Compound & Symmetry & System & Theory & Result & measured \\
\hline
Cd4As5P3 & P1 & - & SevenNet-l3i5 (machine-learned potential) & volume 27.3 Å³/atom & - \\
(112̄0) 4H-silver surface & P6₃/mmc, hexagonal & d_slab = 4.3 Å & hybrid DFT (HSE06) & work function 4.18 eV & Ag (Fm-3m): work function = 4.7 eV (photoelectric) \\
ZrNiSi & P4/nmm, tetragonal & Al on the Ni site (Al_Ni), sublattice concentration 1/8 & SOGGA & density of states within about 0.4 eV of the Fermi level 0.556 states/eV per atom & - \\
(100) PtPd₆Au₂ surface & C2/m, monoclinic & d_slab = 8.3 Å & DFT (r2SCAN) & work function 5.04 eV & - \\